| Compound | System | Theory | Cell parameter a [Å] | b lattice parameter [Å] | Average nearest-neighbor distance ⟨dNN⟩ [Å] | Distance between the outermost atomic planes [Å] | Shortest center-to-vertex distance in the Ga coordination polyhedron [Å] | Largest Ga–ligand distance in the first coordination shell [Å] |
|---|---|---|---|---|---|---|---|---|
| InGaSe2 (indium gallium selenide) | ultrathin sheet, uniaxially strained by +0.8% along a shortest lattice vector | PBEsol | 3.892 | 20.08 | 2.517 | 5.276 | 2.452 | 2.603 |